DFT results

r2SCAN predicts that a Ge–C defect pair (GeSi–CN) in β-silicon nitride (lowest formation energy configuration for each q) (remark: not checked against measurements) has a relaxation volume (charge -1, Fermi level at the valence band top) of 7.7 Å³, a relaxation volume (charge -1, Fermi level at the conduction band bottom) of 5.4 Å³, a slope of the formation energy with tensile biaxial strain in the (001) plane (charge -1, Fermi level at the valence band top) of -165 meV/%, a slope of the formation energy with tensile strain under uniaxial stress along [100] (charge -1, Fermi level at the valence band top, minimum over orientations) of -81 meV/% and a slope of the formation energy with tensile strain under uniaxial stress along [100] (charge -1, Fermi level at the valence band top, maximum over orientations) of 18 meV/%.

r2SCAN predicts that O_i point defect near the interface of a-ZrO$_{2}$ on a-Al$_{2}$O$_{3}$ (distance to interface 1 = 5.3 Å, in a-ZrO$_{2}$, CN(Zr) = 3 at q = +2, CN(Zr) = 3 at q = -2) (remark: one site in one model; not converged with the cell's size; its depth differs with its charge; the same calculation in HSE06 missed its lab check) has a transition level above valence band of amorphous ZrO2 (0/-2) of 1.19 eV.

ωB97M-V/C-PCM//B3LYP-D4 gives the Si-N cleavage reaction in silicon nitride wet etching by aqueous H$_{2}$F$_{3}$⁻ (model cluster Si(NHSiH$_{3}$)$_{2}$(NH$_{2}$)-NH$_{2}$) (extra explicit waters: 3, etchant: 1 M, mechanism: associative) (remark: this method missed its lab check; the change with temperature is unreliable; another path, with a much lower barrier, may be taken instead; a deeper minimum may come first, from which it would be higher; ωB97M-V's Si-N barriers are far below those from measured etch rates) a log10 of the Eyring rate per bond in s⁻¹ (80 °C, 1 mol/L of etchant) of 6.5.

B3LYP-D4/C-PCM gives the fourth transition state in the aqueous cleavage of the Si-N bond of SiF3-NHSi(NH2)3 (a cluster model of silicon nitride) by HF2⁻ (3 further explicit waters, etchant at 1 mol/L, associative path; at this point: Si-N breaks) a Si-N distance (bond to the leaving group) of 3.283 Å and a magnitude of the imaginary frequency of 82 cm-1.

r2SCAN+rVV10//rev-vdW-DF2 predicts that the reaction Mo((CH3)3CN)2(CH3NCH2)(N(CH3)2)* → Mo((CH3)3CN)2(N(CH3)2)* + CH3NCH2* on Mo/Si-terminated tetragonal MoSi2(110) (remark: this method puts whole depositions too far uphill) has a reaction energy (each species adsorbed separately) of -1.67 eV.

r2SCAN on HSE06 geometries gives a vacancy–Hf defect pair (VO–HfAl) in α-aluminum oxide (q = -2, S = 1/2, approximately C1 symmetry) a net spin on all the Al atoms of 0.30 electrons, a net spin on all the Hf atoms of 0.43 electrons and a net spin on all the O atoms of 0.27 electrons.

r2SCAN predicts that an O atom (bonded to 3 In; 3.61 Å from the defect) at an O vacancy holding one H (charge -1; as H on metal; the missing O was bonded to 3 In and 1 Zn; nearest metals In at 2.0 Å, Zn at 2.2 Å, In at 2.3 Å, In at 2.3 Å and Ga at 3.0 Å) in amorphous 3:1:1 indium-gallium-zinc oxide (remark: not checked against measurements; a learned potential made the glass; it may ionize in a larger cell; metals trap two of the electrons, and in HSE06 such forms are almost never as stable as charge +1; includes a lasting rearrangement of the glass; without the cell's charged background, about 0.2 eV higher per unit of positive charge; with the core hole its sign may differ) has an initial-state O 1s binding-energy shift (relative to its element's mean in the defect-free film) of -0.04 eV and an initial-state O 1s binding-energy shift (relative to the same atom without the defect) of 0.18 eV.

r2SCAN+rVV10 gives the etch step ClF3(g) → ClF2 (on 1 In and 1 O) + F (on 2 In) (ClF3 breaking its Cl-F bond) on clean bixbyite In$_{2}$O$_{3}$(111) surface (supercell cross-section 1.78 nm²) (remark: so low a frequency is only rough) a lower bound on the transition state's imaginary frequency of 124 cm-1.